r2SCAN+rVV10 gives MoOCl4 adsorbed on the fluorinated α-Al2O3(0001) surface with a bridging F density of 15.3 nm⁻² (non-dissociative adsorption, θ = 0.73 nm⁻²) a surface distortion energy of 0.00 eV, a distortion energy of the adsorbate, E_dist,ads of 0.00 eV, an E_int between the deformed adsorbate and surface of -0.46 eV, an adsorption energy contribution from nonlocal vdW correlation of -0.36 eV, a ΔZPE of adsorption of 0.01 eV and an ω_max of the adsorbate (harmonic) of 1055 cm⁻¹.